formula; symmetry; case; method; remark; substitution energy [eV]
orthorhombic ZnSiN2; -; Au replacing Si (AuSi), 1 in 8; HSE06; -; 10.42
AlPt3; #127; Na replacing Al (NaAl), 1 in 8; rev-vdW-DF2; doubtful: it includes the strain energy of another functional's geometry; 2.99
Nb13Ti3; #38; Mo replacing Ti (MoTi) (next to 12 Nb and 2 Ti), 1 in 6; SOGGA; doubtful: it includes the strain energy of another functional's geometry; -0.34
MgCaGe; #129; P replacing Ge (PGe), 1 in 8; SevenNet-l3i5 (machine-learned potential); -; -0.85
Ta3Mo2Rh; P4/mmm; Fe substituting for Mo, 1 in 8; r²SCAN; -; 0.64
TiSc2O5; #36; Ca replacing Sc (CaSc) (site 1 of 2), 1 in 12; PBEsol; -; 4.28
Cu2SrO3; #65; Ca replacing Cu (CaCu), 1 in 12; BEEF-vdW; doubtful: it includes the strain energy of another functional's geometry; -3.86
In4P2AsSb; #8; Ge replacing P (GeP) (site 3 of 4), 1 in 8; PBEsol+D3(BJ); doubtful: it includes the strain energy of another functional's geometry; 1.02